DFT results

Q: What does r2SCAN+rVV10 give for a coherent, periodic (110) multilayer of perovskite-phase SrTiO3 and CaTiO3 (alternating layers 1 and 1 cation planes thick, mechanically free) (remark: not checked against measurements)?
A: The relative energy ΔE referenced to 0.5 perovskite SrTiO3 and 0.5 perovskite CaTiO3 is 47.2 meV per formula unit.